DFT results

Ta2Ru3Sn (Pmmm), 119Sn Mössbauer spectrum by r2SCAN → Sn isomer shift relative to CaSnO3 or SnO2 1.31 mm/s, nuclear quadrupole splitting of Sn 0.71 mm/s, principal EFG component V_zz at the Sn site -7.77 ×10²¹ V/m², Sn quadrupolar asymmetry parameter η_Q 0.82